crystal  space group  system  functional  remark  result
defective SrTiO₃ in the perovskite structure with 1 O vacancy and 1 Ti-site Ca per 8 f.u.  -  lowest-energy configuration found, zero stress, space group P1, pseudocubic axes with a ≤ b ≤ c  PBEsol on r2SCAN+rVV10 geometries  not checked against measurements  average strontium Born charge along a 2.62 e; average Born effective charge of Sr along the b axis 2.47 e; Born effective charge along c averaged over all Sr ions 2.48 e; average titanium Born charge along a 6.02 e; average Born effective charge of Ti along the b axis 6.23 e; Born effective charge along c averaged over all Ti ions 6.14 e
aqueous Cl⁻  -  singlet  ωB97M-V/SMD//B3LYP-D4 with 12 explicit outer waters  -  mean sum of IAO partial charges on the outer water molecules -0.26 e
hydroxylated (0001) surface of α-Al₂O₃ with a bridging OH density of 15.3 nm⁻²  -  reaction O-H* + SiPh(OMe)3 → O-SiPh(OMe)2* + MeOH (first ligand exchange), in-plane supercell area 1.37 nm²  rev-vdW-DF2//r2SCAN+rVV10  r2SCAN+rVV10 missed its lab check on barriers; a higher saddle may lie on the way  activation energy with respect to the adsorbed reactant 1.26 eV; transition state energy with respect to the isolated reactants 0.25 eV; reverse reaction barrier relative to the adsorbed product state 1.44 eV; overall activation energy, largest rise from any state to a later one, with desorption included 1.26 eV
structurally distorted (100)-oriented cubic TaN with a bare surface  -  Si atom (in C3H9Si; bonded to 3 C, and to N of the surface) of reacted SiMe3(NMe2) (split into C3H9Si (on N) and C2H6N (on Ta)), adsorption density 0.65 nm⁻²  PBEsol ΔSCF on r2SCAN+rVV10 geometries  its lab check passed, but had no case like this; the thin slab distorts; the surface is metastable, as it has a lower form; the slab is probably too thin, so it may be 0.4 eV off; other products may be lower  Si 2p3/2 binding energy (referenced to the Fermi level, calibrated to one measured line) 101.29 eV
amorphous multicomponent oxide with In, Ga and Zn cations in a mole ratio of 3:1:2  -  In atom (bonded to 5 O at 2.07 to 2.16 Å), pristine, quenched model 3  HSE06 on r2SCAN geometries  such values missed their lab check, which had only other elements; a learned potential made the glass  C_Q (e²qQ/h) of ¹¹⁵In 175 MHz
gas-phase dissociative ionization e⁻ + Hf(iPr)(OMe)3 → Hf(iPr)(OMe)2⁺ (rearranged) + OCH3 + 2 e⁻  -  -  PBE0-D3(BJ)//ωB97X-D3(BJ)  not checked against measurements  thermochemical threshold at 0 K 10.66 eV
TiSi₂(113) surface  Fddd, #70  outer planes as cut: Si/Si/Ti/Ti at depths of 0.0/0.6/0.8/1.4 Å, axes: 4.8 × 8.3 × 8.5 Å  optB88-vdW//rev-vdW-DF2  not checked against measurements; in this method the crystal is unstable against its neighbouring phases  surface formation energy 2.05 J/m²
diamond (C)  -  carbon–carbon complex (Cᵢ–Cᵢ), charge 0, atom: C with 3 C at 1.29 to 1.40 Å, part of the defect  PBEsol ΔSCF on r2SCAN geometries  such values missed their lab check  C 1s core-electron binding energy shift (ΔCEBE) relative to the pristine lattice -2.36 eV
hexagonal La₂O₃  P3̄m1, #164  oxygen–hydrogen complex (Oᵢ–Hᵢ), charge 0, spin 1/2, about Cs symmetry, nucleus: La with 7 O at 2.32 to 2.68 Å, 2.32 Å from the atom with the most spin  r2SCAN on HSE06 geometries  this charge is never the stable one  Voronoi spin population of the atom 0.028 electrons
WO3  P21/c  Ru on W's site  DFT-HSE06  less sure for a partly filled d or f shell; a charge may not be stable; a lower state may be missing; the host's gap is unsure  trap level E_t − E_v (3−/4−) 2.94 eV; trap depth E_c − E_t (3−/4−) 0.17 eV
reaction Ti(N(CH3)2)3(Cp)* → Ti(CH3NCH2)(N(CH3)2)2(Cp)* + H* on Si-terminated TiSi(210) (axes b < c < a)  -  -  r2SCAN+rVV10//rev-vdW-DF2  this method puts whole depositions too far uphill  Δ_rE for separately adsorbed species 0.23 eV
reaction IrF₂(NH₂)(g) + e⁻ → IrF₂⁺(g) + NH₂(g) + 2e⁻  -  -  r2SCAN-D4//ωB97X-D3(BJ)  not checked against measurements  thermochemical threshold at 0 K 13.05 eV